Simulation summary

Ge2 Mg1 N4 Pb1 (space group Cm) (at 4 GPa) was studied in revTPSS (remark: doubtful), where its directionally averaged hole effective mass (harmonic mean) equals 0.672 mₑ.

Hg4 Se3 Te1 (space group P-43m) was studied in Stillinger-Weber (force field), where its bulk elastic modulus equals 49 GPa.

Within GGA-PBEsol, a sheet of HfSTe is found to have a N(E) within ~0.2 eV of EF of 0.247 states/eV per atom.

Ge4 Pb1 Si1 Ta2 (space group P-42m) ((001) in-plane biaxial strain of +2%, no out-of-plane cell relaxation) was studied in PET-MAD-S 1.6 (machine-learned potential), where its strain energy Es equals 7.591 meV/atom and its mean in-plane stress (negative in compression) equals 2.247 GPa.

Within GGA-PBE, As1 Mo1 P1 Rb2 (space group Immm) (remark: doubtful: it includes the strain energy of another functional's geometry) is found to have an enthalpy of formation of 0.06 eV atom⁻¹.

CuNbO3 (space group C2/m) was studied in GGA-PBE, where its ΔE (vs. R-3c phase) equals -53.32 meV/atom.

Within DFT-LDA, Cu1 In1 Pd1 (space group P3m1) is found to have a N(E) within ~0.2 eV of EF of 0.363 states/eV per atom and an average vF of 8.346 10⁵ m/s.

Ni5 Pt3 Si4 (space group P3m1) (+0.75% biaxial strain parallel to (10-10)) was studied in GGA-PBEsol, where its c equals 11.25 Å, its mass density equals 11.09 g cm⁻³, its average nearest-neighbor distance equals 2.336 Å, its min. Si–1NN distance equals 2.248 Å, its longest center-to-vertex distance in the Si coordination polyhedron equals 2.977 Å and its ε⊥ (normal to the (10-10) plane) equals -0.797 %.

Bi1 Li1 O6 Ti2 (space group Pmm2) (ε_[100] = -1.2%, uniaxial) was studied in GGA-PBE, where its average volume per atom equals 13.8 Å^3/atom.

Within GGA-PBE, Ba1 F4 Sr1 (space group P4/mmm) (+2% biaxial strain parallel to (100)) is found to have an average volume per atom of 19.0 Å^3/atom.

Within GGA-PBEsol, Al2 Ga1 In3 Sb6 (space group Cm) (+0.8% biaxial strain parallel to (100)) (remark: doubtful: the gap is so narrow that the bands may be crossed or inverted) is found to have a calculated direct gap Eg,dir of 0.053 eV.

Al1 N2 Sc1 (space group P4/mmm) was studied in GW (G₀W₀@PBE), where its calculated direct gap Eg,dir equals 1.827 eV.